With HSE06, we obtain for MnPt2Al [Cmmm] ((010) in-plane biaxial strain of +1%) (remark: not the ground state) a density of states within about 0.2 eV of the Fermi level of 0.193 states/eV per atom, a spin polarisation near the Fermi level of 11.54 % and a largest spin moment on one atom of 4.318 μB.
With LDA, we obtain for Ni3Ti-type ZrPd3 a density of states within about 0.4 eV of the Fermi level of 0.193 states/eV per atom.
With HISS, we obtain for Ba2Au4InSi3 [P-4m2] a lowest optical phonon at the zone centre (negative if imaginary) of 41.59 cm⁻¹.
With SevenNet-l3i5 (machine-learned potential), we obtain for WAu4 [I4/mmm] (remark: doubtful: it relaxed to a cell whose proportions differ from the given one's by over 8%) a volume of 17.6 Å³ per atom.
Calculations on Hf4Nb4Mo [I4/mmm] (-1.2% uniaxial strain along [100]) with optPBE-vdW yield a density of states within about 0.2 eV of the Fermi level of 1.498 states/eV per atom.
With r2SCAN, we obtain for SnH2F2 [C2/c] (4 GPa) a hole mass (harmonic mean over directions) of 0.723 m_e.
Calculations on BaPdBi2 [Cmcm] with PET-MAD-S 1.6 (machine-learned potential) yield a formation energy of -0.78 eV per atom.
Calculations on ZnN6 [P21/c] with PBEsol+D3 (remark: doubtful: it includes the strain energy of another functional's geometry) yield a formation energy of 0.24 eV per atom. Measurements on ZnN6 (phase not stated) find a formation enthalpy of 52 kcal/mol (298.15 K).